Calculated properties

BaTaNbO$_{6}$ [P2] / r²SCAN / density: 6.67 g/cm³ / energy above competing phases: 17 meV/atom / cohesive energy: 6.90 eV/atom
CaHfO$_{3}$ [R3c] / r²SCAN / energy of formation: -3.64 eV/atom; vs expt.: CaHfO3 (Pnma): formation enthalpy = -425.1 kcal/mol (298 K)